First-principles data

At the r2SCAN+rVV10 level, an O vacancy with 2 N in place of 2 O beside it near the interface of amorphous HfO2 on monolayer WS2 (1.1 Å into the amorphous HfO2 from interface 1) (remark: one site in one model; a metastable level in HSE06; involves a charge at which two N have bonded as N2 or its anion; a nearby site is lower; a lower state of another sort isn't counted; includes a wider rearrangement of the stack; the same calculation in HSE06 missed its lab check) shows an ε(+3/+2) − E_VBM (monolayer WS₂) of 0.98 eV.